r2SCAN+rVV10 predicts that Cd13In2Se16 [I-42m] has a ρ of 5.57 g/cc, an energy above the lowest-energy combination of other phases of 25 meV/atom and a cohesive energy of the solid of 2.82 eV atom⁻¹.

DFT-r2SCAN gives Mo2Be3Si [P4332] a B0 of 217 GPa.

DFT-PBEsol gives the (010) facet of ScTi5N3 [C2/m] an E_surf of 2.00 J/m^2.

G0W0 from r2SCAN (with r2SCAN's spin-orbit coupling added) gives AgAlSiTe4 [I-4] a computed Eg^dir (G0W0+SOC) of 2.46 eV and a computed G0W0+SOC direct–fundamental gap difference of 0.61 eV.

DFT-HSE06 predicts that ordered Mg0.5Zn1.5GaSbN4 [P1] has a computed VBM–CBM gap of 1.99 eV.

r2SCAN+U gives Ca2Ru2O7 [Fd-3m] a mean atomic volume of 12.1 A^3/atom.

r2SCAN+rVV10 gives BiAlTe3 [P21/m] a ρ of 5.91 g/cc, an energy above the lowest-energy combination of other phases of 46 meV/atom and a cohesive energy of the solid of 3.11 eV atom⁻¹.

DFT-r2SCAN gives BaRuO3 [P63/mmc] a weighted surface energy of the Wulff shape of 0.90 J/m^2, an area fraction of the dominant facet family in the Wulff shape of 39 %, an ECS flatness of 1 and an E_f of a 5 nm nanoparticle of -1.929 eV atom⁻¹.

r2SCAN+rVV10 gives ordered Ga0.8Al0.2N [I-4] a B0 of 203 GPa.

DFT-r2SCAN predicts that Pb5Tc2O12 [Cmcm] has a ρ of 6.10 g/cc, an energy above the lowest-energy combination of other phases of -3 meV/atom and a cohesive energy of the solid of 4.61 eV atom⁻¹.

DFT-r2SCAN gives CdZn2O3 [Cc] a mean atomic volume of 13.1 A^3/atom.

DFT-PBEsol predicts that Ti7Ni3Pt6N3 [Pm-3m] has a B0 of 245 GPa.

r2SCAN+rVV10 predicts that Zr4Sb3 [I-43d] has a ρ of 7.60 g/cc, an energy above the lowest-energy combination of other phases of 44 meV/atom, a cohesive energy of the solid of 5.43 eV atom⁻¹ and an electronic density of states at the Fermi level N(EF) of 0.71 per eV per atom.

DFT-r2SCAN predicts that Pd4In3GaSb4 [P-43m] has a mean atomic volume of 22.1 A^3/atom.

DFT-r2SCAN gives strontium monosilicide [P212121] a net magnetic moment μ of 0.00 μB per atom.

Measurements on SrS (Fm-3m) find a smallest direct gap of 4.83 eV (NaCl type, single crystal, 2 K, direct gap at X point) and a band gap of 4.1 eV (298 K). DFT-HSE06 gives rock-salt strontium sulphide [Fm-3m] a computed minimum direct band gap of 3.96 eV and a bandgap calculated with spin–orbit coupling (SOC) of 3.40 eV.

r2SCAN+rVV10 gives ordered Hg0.2Cd0.8Te [R3m] a ρ of 6.18 g/cc, an energy above the lowest-energy combination of other phases of 2 meV/atom and a cohesive energy of the solid of 2.30 eV atom⁻¹.

DFT-r2SCAN predicts that Nd5NSe4 [P-1] (remark: 4f levels left out) has a computed VBM–CBM gap of 0.00 eV.

DFT-r2SCAN gives the (0001) facet of V3GaSi5 [P3121] an E_surf of 2.15 J/m^2.

DFT-r2SCAN predicts that the (103) surface of K4Ba(CN2)2S [I4/mmm] (remark: perhaps lowered by a distortion) has an E_surf of 0.37 J/m^2.

DFT-r2SCAN predicts that LuHf2Pt3Sn2Bi [I-4m2] has a B0 of 132 GPa.

DFT-r2SCAN predicts that YZr3N4 [P63/mmc] has a ΔHf of -1.95 eV atom⁻¹.

DFT-HSE06 predicts that Mg2ZnTe3O12 [Pbcn] has a net magnetic moment μ of 0.00 μB per atom.

DFT-r2SCAN predicts that NiAu7 [Fm-3m] has a net magnetic moment μ of 0.00 μB per atom.